the gas-phase oxidative addition Ru(tmm)(CO)2 + CH3OH → RuH(CH3O)(tmm)(CO)2, tmm: trimethylenemethane
functional: ωB97M-V//ωB97X-D3(BJ)
quantum tunnelling correction factor at 100 °C from the Eckart model for the highest transition state: 1.5
quantum tunnelling correction factor at 200 °C from the Eckart model for the highest transition state: 1.3
quantum tunnelling correction factor at 300 °C from the Eckart model for the highest transition state: 1.2
quantum tunnelling correction factor at 400 °C from the Eckart model for the highest transition state: 1.1

Cu single atom on free-standing 1H-phase MoS2 monolayer with one Nb dopant occupying one Mo site, at the transition state for passing through
functional: r2SCAN+rVV10
magnitude of z relative to the sheet midplane: 0.00 Å
net atomic charge of Cu from Bader analysis: 0.29 e
Hirshfeld spin moment of Cu: 0.00 μB
N↑ − N↓: 0 μB
d_min(Cu–Nb): 2.21 Å
d_min(Cu–Mo): 2.21 Å

trisilylamine adsorbed on bare Si(100), with buckled dimers (p(2×2)), coverage 0.85 per nm², intact
functional: r2SCAN+rVV10
remark: at best metastable, as a reacted form is lower in r2SCAN+rVV10
substrate deformation energy E_def,sub: 0.38 eV
adsorbate deformation energy: 0.79 eV
interaction energy of the deformed adsorbate and surface: -2.21 eV
non-local dispersion part of the adsorption energy: -0.46 eV

4-layer stack of BN in Ab Bc Ab Bc stacking, sites lettered from the bottom, anions in capitals, in an applied vertical field D/ε0, positive upward, atoms held fixed, steps are vacuum above minus below, without the applied field's own drop
functional: r2SCAN+rVV10
remark: not checked against measurements
electrostatic potential jump at a displacement field of 2 V/nm: 1761.0 mV

hydroxylated (-111) surface of monoclinic ZrO2, with 4.5 bridging OH groups per nm², reaction O-[C6H11]* + Ru(EtCp)2 → O-Ru(EtCp)* + [C6H11]EtCp (Ru(EtCp)2 = bis(ethylcyclopentadienyl)ruthenium) at a full inhibitor layer of 3-hexyne (bound by hexyne + H* → C6H11*; 3.0 per nm²), less one molecule per cell,, 1.33 nm² cell, gas at 10 Pa
functional: transition-state theory on ωB97M-V//r2SCAN+rVV10
remark: not checked against measurements; from a constrained structure, not a true saddle; the reference layer relaxed to a lower form; with estimated vibrations
lg(k/s⁻¹) for the reaction starting from the adsorbed state, 250 °C: -22.8

bare molybdenum(110) versus amorphous SiO2, OH coverage 4.1 nm⁻², initial uptake of MoCl5 after the inhibitor acetone (100 Pa; a full layer wherever it stays), precursor at 10 Pa
functional: transition-state theory on r2SCAN+rVV10 (no better than guessing on published processes)
remark: this method missed its lab check on sticking probabilities; first steps on ideal surfaces, not a film's selectivity; one patch of a glass that a learned potential made; the limits are for a further step that takes 1 s or no time; the slab has a lower form; this approach missed its lab check on selectivity; uptake on Mo(110) is rough; uptake on SiO2 may be too low
lower limit of the common logarithm of the Mo(110)-to-SiO2 uptake-rate ratio at 400 °C: -1.7
lower limit of the common logarithm of the Mo(110)-to-SiO2 uptake-rate ratio at 550 °C: -3.9
upper limit of log10 of the uptake rate on Mo(110) over that on SiO2 at 400 °C: 1.8
upper limit of log10 of the uptake rate on Mo(110) over that on SiO2 at 550 °C: 2.2

amorphous HfO2 with one added Ir atom, charge 0, mean over cells' lowest sites
functional: DD-PBE0 on r2SCAN geometries
remark: not checked against measurements; a learned potential made the glass; the glass settled further in some cells
E_sol vs. isolated Ir atom: -2.89 eV

cubic AlLi (#227), antisite disorder, long-range order parameter 0.75, where 1 is ordered and 0 random, atoms at rest, averaged over directions
functional: PBEsol + Kubo-Greenwood
remark: not checked against measurements
ρ_0: 92.3 uOhm cm

monoclinic ordered Ga0.125Al0.875N (#8), Ru_i center, an ordered alloy, with the pure elements as reservoirs
functional: HSE06
remark: a lower state may be missing; a hybrid suits this metal reservoir poorly; not checked against measurements
defect formation energy at the valence band maximum (q = -1): 12.61 eV
defect formation energy at the valence band maximum (q = -2): 17.33 eV

amorphous InGaZnO4 generated with a cooling rate of 270 K/ps, O atom (neighbours Ga at 1.91 Å (which has 4 O), Zn at 1.97 Å (4 O), Zn at 2.05 Å (5 O), In at 2.63 Å (6 O); 1.75 Å from the defect) at an O vacancy (charge +2; the missing O was bonded to 1 In, 1 Ga and 1 Zn; nearest metals Ga at 1.7 Å, Zn at 2.4 Å, In at 2.9 Å, Zn at 3.1 Å and In at 3.6 Å)
functional: HSE06 ΔSCF on r2SCAN geometries
remark: not checked against measurements; a learned potential made the glass; the structure isn't a minimum in HSE06; without the cell's charged background, about 0.2 eV higher per unit of positive charge
ΔBE(O 1s) relative to the O mean in the defect-free film: 0.51 eV

Ge-Si bond breaking by HF2⁻(aq) in SiGe modeled as a GeH2(OH)-SiH3 cluster, 3 further explicit waters, etchant at 1 mol/L, an alternative to the lowest path found, associative path
functional: PBE0-D3(BJ)/SMD//B3LYP-D4
remark: this method missed its lab check; ωB97M-V's barriers for Ge and SiGe are far above those from measured etch rates
maximum Gibbs energy rise from the reactants or any minimum to a later transition state at 25 °C: 146.4 kJ mol⁻¹

low-k organosilicate glass (SiCOH) with a 1:3 CH3:Si ratio (Si30C10O55H30 supercell), one HCl molecule, at one cell's bottleneck, centred 1.02 Å from the nearest atom of the undisturbed glass, closest contact H to O 1.89 Å
functional: r2SCAN+rVV10
remark: the glass is a bond-switching model
hop length: 4.8 Å
largest shift in position of a glass atom from before to after the hop: 2.5 Å
energy barrier for that single jump from its higher-energy side at coarser settings: 0.17 eV
activation energy for that single hop out of the deeper well (coarser computational settings): 0.76 eV

HfCl4 adsorbed on the clean β-Mo2N(001) surface, coverage 0.69 per nm², intact
functional: r2SCAN+rVV10
remark: the surface is metastable, as it has a lower form
shortest interfacial Hf-Mo bond, adsorbate Hf to substrate Mo: 2.90 Å
shortest interfacial Cl-Mo bond, adsorbate Cl to substrate Mo: 2.54 Å
largest change in Hf-Cl bond length on adsorption: 0.188 Å

amorphous HfO2 surface bearing 6.7 OH groups per nm², reaction [C4H10O3P]H* + HfCl4 → [C4H10O3P]HfCl3* + HCl at a full inhibitor layer of butylphosphonic acid (bound by BuPO3H2 + OH* → PC4H10O3* + H2O; 3.3 per nm²), 1.19 nm² cell
functional: optB88-vdW//r2SCAN+rVV10
remark: not checked against measurements; one patch of a glass that a learned potential made; the separated products may be too high
ΔE_r for non-interacting reactants going to non-interacting products: -0.70 eV

Ti3AlC2 (P63/mmc), averaged over orientations, single crystal with fully diffuse surfaces
functional: PBEsol + a Boltzmann size-effect model
remark: not checked against measurements; its bulk resistivity comes from a calculation that missed its lab check
thin-film resistivity at 295 K and 5 nm thickness: 60.4 uOhm cm
thin-film resistivity at 295 K and 10 nm thickness: 44.9 uOhm cm
thin-film resistivity at 295 K and 20 nm thickness: 36.4 uOhm cm
thin-film resistivity at 295 K and 50 nm thickness: 31.3 uOhm cm

O vacancy with added F near the interface of Al2O3 on As-terminated In0.5Ga0.5As(001), 1.0 Å into the amorphous Al2O3 from interface 1, the upper As-terminated (001) face of In0.5Ga0.5As against Al2O3
functional: HISS
remark: one site in one model; shallow levels aren't counted
defect charge q stable over the whole In0.5Ga0.5As bandgap: 1 e